Computed values

ytterbium nickel hydride (YbNiH5) in No. 71
functional: r²SCAN
density: 7.21 g/cm³
cohesive energy: 3.01 eV/atom
states at Fermi level: 0.464 per eV per atom

lutetium manganese oxide (Lu2Mn6O9) in No. 36
functional: r2SCAN+U
density: 6.93 g/cm³

K3O(N3) in P21/c
functional: r2SCAN+rVV10
density: 2.14 g/cm³
cohesive energy: 3.49 eV/atom

Ac2Ba4GeTe5 in No. 164
functional: r2SCAN+rVV10
density: 5.84 g/cm³
energy above competing phases: 15 meV/atom
cohesive energy: 4.64 eV/atom